{"formula": "w-ZnO:Mg with Mg at 50% of cation sites", "case": "(0001) film, -3% biaxial strain, Zn24Mg24O48 SQS cell, homogeneous polarization switching via the h-BN-like structure", "xc": "PBEsol", "remark": "not checked against measurements", "barrier height for polarization switching [meV per formula unit]": 342.1, "end-point energy difference of the switching path (final minus initial) at fixed dopant arrangement [meV per formula unit]": -0.1}
{"formula": "vacancy-compensated Y-doped Pca2₁ ZrO2, Y on 6.25% of cation sites and vacancies on 1.56% of O sites", "case": "film orientation (111), biaxial strain +2%, one Zr30Y2O63 SQS, switching path: uniform, via Pbcm, oxygen through the cation planes", "xc": "PBEsol", "remark": "not checked against measurements", "barrier height for polarization switching [meV per formula unit]": 149.3, "end-point energy difference of the switching path (final minus initial) at fixed dopant arrangement [meV per formula unit]": -2.8, "c-axis spontaneous polarization, half the polarization change on switching [μC cm⁻²]": 70.4}